Computed values

According to r²SCAN+rVV10, Sc3O (#182) has a N(E) within ~0.2 eV of EF of 1.262 states/eV per atom. According to DFT (PBEsol), SrCa2LaNi (P4/mmm) has a N(E) within ~0.2 eV of EF of 0.787 states/eV per atom, a VRH shear modulus G of 17.35 GPa, a polycrystalline Young's modulus (Hill) of 43.41 GPa, an elastic stiffness coefficient c11 of 50.67 GPa, an elastic stiffness coefficient c12 of 11.49 GPa and an elastic stiffness coefficient c13 of 18.86 GPa.